DFT results

Formula, Space group, System, Functional, Density of states within about 0.4 eV of the Fermi level [states/eV per atom]
Ti5NbNi6Ag3, Cm, far pair, rev-vdW-DF2, 0.861
Ba2Ag2Al2GaSn3, C2, -, BEEF-vdW, 0.372
tetragonal Pd₂AuSn, P4/mmm, "neutral gold-on-palladium antisite defect, periodic cell with 32 atoms", r2SCAN, 0.481
rock-salt ZrC, Fm-3m, "Ce substituting for Zr, 1 in 16", optB88-vdW, 0.186